Calculated properties

We ran r²SCAN on HSE06 geometries on a vacant B site neighboring substitutional O on the N site (Va_B–O_N) in h-BN (at the measured lattice, charge 0, spin 1, about C2v symmetry, nucleus: B with 3 N at 1.40 to 1.46 Å, 1.4 Å from the atom with the most spin, mean of 2 alike) and found that its e²qQ/h for ¹¹B is 3.52 MHz and its Voronoi spin population of the atom is -0.002 electrons.